GaRe2Se5 (P-1, No. 2), gap: HSE06, wavelength: 1550, height: 310 by MPB, on r2SCAN+rVV10 with the gap of HSE06 → minimum pitch between two waveguides at 1550 nm 987 nm